Relaxed structures from a DFT study of S on P's site next to Zn on Ga's site in GaP (F-43m)

They can include metastable forms, forms that only their symmetry keeps from distorting, and reference structures, such as a clean host or a free molecule. Many lattices were held, and may come from another functional. Learned potentials proposed many of the starting structures, and made any amorphous part.

A supercell with the defect (107 Ga, 107 P, 1 S and 1 Zn atoms), relaxed in r2SCAN:
216
Lattice="0 0 16.3558 0 16.3559 0 -16.3559 0 0" pbc="T T T"
Ga -5.458 0 0
Ga -13.642 2.714 0.021
Ga -8.18 2.726 0
Ga -10.903 5.452 0.001
Ga -13.63 8.176 0
Ga -8.177 8.179 -0.001
Ga -0.001 10.898 0.001
P -4.078 1.362 1.346
P -14.994 12.278 1.346
P -15.002 1.355 1.371
P -9.543 1.364 1.362
P -12.265 4.091 1.362
P -6.811 4.086 1.362
P -1.362 4.086 1.362
P -14.992 6.813 1.362
P -9.539 6.817 1.363
P -4.089 6.814 1.363
P -12.27 9.545 1.362
P -6.814 9.542 1.364
P -1.362 9.536 1.362
P -9.542 12.267 1.363
P -4.093 12.262 1.375
P -12.27 14.995 1.361
P -6.82 14.994 1.362
S -1.388 14.968 1.388
Ga -13.625 0.028 2.712
Ga -8.183 0.003 2.726
Ga -16.328 2.732 2.712
Ga -10.905 2.728 2.727
Ga -5.447 2.722 2.726
Ga -2.721 5.45 2.721
Ga -13.628 5.451 2.727
Ga -8.177 5.451 2.726
Ga -16.353 8.173 2.727
Ga -10.905 8.179 2.726
Ga -5.452 8.176 2.725
Ga -13.634 10.909 2.726
Ga -8.18 10.904 2.725
Ga -2.725 10.89 2.725
Ga -10.907 13.635 2.72
Ga -5.466 13.631 2.725
Ga -2.764 0.028 2.763
Ga -16.329 13.593 2.763
P -12.258 1.364 4.097
P -6.815 1.363 4.087
P -1.347 1.362 4.078
P -14.992 4.098 4.098
P -9.54 4.09 4.089
P -4.086 4.088 4.086
P -12.266 6.816 4.089
P -6.814 6.815 4.089
P -1.363 6.814 4.089
P -14.993 9.541 4.087
P -9.541 9.542 4.089
P -4.091 9.539 4.091
P -12.268 12.27 4.086
P -6.817 12.265 4.091
P -1.375 12.262 4.094
P -14.994 15.009 4.078
P -9.542 14.993 4.089
P -4.094 14.981 4.094
Ga -2.726 2.722 5.447
Ga -13.634 13.63 5.447
Ga -10.901 0.002 5.455
Ga -5.456 0.005 5.455
Ga -0.001 -0.001 5.458
Ga -13.627 2.728 5.45
Ga -8.178 2.728 5.452
Ga -10.903 5.452 5.452
Ga -5.451 5.451 5.451
Ga 0.001 5.455 5.455
Ga -13.628 8.178 5.452
Ga -8.178 8.178 5.452
Ga -2.725 8.176 5.452
Ga -16.351 10.9 5.456
Ga -10.905 10.905 5.451
Ga -5.453 10.903 5.453
Ga -8.18 13.631 5.452
Ga -2.725 13.63 5.466
P -14.992 1.364 6.814
P -9.539 1.364 6.817
P -4.087 1.363 6.814
P -12.266 4.09 6.816
P -6.814 4.09 6.814
P -1.362 4.085 6.811
P -14.992 6.817 6.817
P -9.54 6.815 6.815
P -4.089 6.815 6.814
P -12.266 9.541 6.814
P -6.815 9.541 6.815
P -1.364 9.542 6.814
P -14.993 12.268 6.814
P -9.541 12.267 6.814
P -4.091 12.265 6.817
P -12.27 14.993 6.811
P -6.814 14.992 6.814
P -1.362 14.994 6.82
Ga -13.63 0 8.179
Ga -8.177 0.001 8.177
Ga -2.726 0.002 8.182
Ga -10.905 2.726 8.179
Ga -5.452 2.727 8.178
Ga 0 2.726 8.179
Ga -13.629 5.451 8.18
Ga -8.178 5.452 8.178
Ga -2.726 5.451 8.177
Ga -10.904 8.177 8.178
Ga -5.452 8.177 8.178
Ga 0.001 8.178 8.178
Ga -13.628 10.904 8.178
Ga -8.178 10.904 8.178
Ga -2.725 10.904 8.18
Ga -16.354 13.629 8.182
Ga -10.905 13.63 8.176
Ga -5.452 13.631 8.18
P -12.268 1.363 9.542
P -6.817 1.364 9.538
P -1.362 1.363 9.543
P -14.992 4.088 9.542
P -9.541 4.089 9.541
P -4.089 4.09 9.54
P -12.266 6.814 9.541
P -6.815 6.815 9.54
P -1.363 6.817 9.539
P -14.992 9.539 9.538
P -9.54 9.541 9.54
P -4.089 9.542 9.541
P -12.266 12.267 9.539
P -6.814 12.267 9.541
P -1.363 12.267 9.542
P -14.992 14.994 9.543
P -9.539 14.993 9.539
P -4.089 14.992 9.541
Ga -16.354 0.002 10.91
Ga -10.903 -0.001 10.903
Ga -5.455 0.002 10.9
Ga -13.635 2.721 10.911
Ga -8.18 2.726 10.904
Ga -2.726 2.728 10.905
Ga -10.905 5.45 10.905
Ga -5.452 5.452 10.904
Ga -0.001 5.452 10.903
Ga -13.629 8.176 10.904
Ga -8.178 8.177 10.904
Ga -2.726 8.179 10.905
Ga -10.903 10.904 10.903
Ga -5.451 10.905 10.905
Ga 0.002 10.901 10.9
Ga -13.628 13.629 10.905
Ga -8.177 13.63 10.905
Ga -2.721 13.635 10.906
P -14.995 1.361 12.277
P -9.542 1.363 12.267
P -4.098 1.364 12.258
P -12.268 4.088 12.268
P -6.816 4.09 12.266
P -1.362 4.091 12.265
P -14.992 6.814 12.268
P -9.541 6.815 12.266
P -4.089 6.816 12.266
P -12.266 9.54 12.266
P -6.814 9.541 12.266
P -1.362 9.545 12.27
P -14.992 12.258 12.258
P -9.54 12.267 12.266
P -4.086 12.27 12.268
P -12.265 14.994 12.264
P -6.811 14.994 12.27
P -1.362 14.994 12.27
Ga -8.18 0 13.63
Ga -2.712 0.028 13.624
Ga -10.911 2.721 13.635
Ga -5.451 2.728 13.627
Ga -0.021 2.713 13.642
Ga -13.635 5.445 13.635
Ga -8.18 5.451 13.629
Ga -2.726 5.451 13.628
Ga -10.905 8.176 13.629
Ga -5.452 8.178 13.628
Ga 0 8.176 13.63
Ga -13.627 10.905 13.627
Ga -8.178 10.903 13.628
Ga -2.726 10.909 13.633
Ga -16.328 13.644 13.624
Ga -10.905 13.629 13.627
Ga -5.447 13.63 13.633
Ga -13.642 16.335 13.642
P -12.277 1.361 14.995
P -6.815 1.365 14.991
P -1.371 1.354 15.001
P -14.995 4.079 14.995
P -9.542 4.088 14.992
P -4.098 4.098 14.992
P -12.268 6.814 14.992
P -6.817 6.817 14.992
P -1.362 6.813 14.992
P -14.992 9.542 14.991
P -9.539 9.539 14.992
P -4.087 9.541 14.993
P -12.258 12.258 14.992
P -6.815 12.269 14.993
P -1.347 12.278 14.994
P -15.002 14.985 15.001
P -9.543 14.994 14.992
P -4.078 15.01 14.994
Zn -16.307 0.049 16.306
Ga -2.712 2.731 16.328
Ga -13.625 13.644 16.327
Ga -2.764 13.593 16.328
Ga -10.91 0.002 16.353
Ga -16.354 5.446 16.354
Ga -5.455 5.456 16.354
Ga -2.727 8.173 16.353
Ga -10.901 10.901 16.354
Ga -5.456 10.9 16.351
Ga -8.183 13.63 16.353
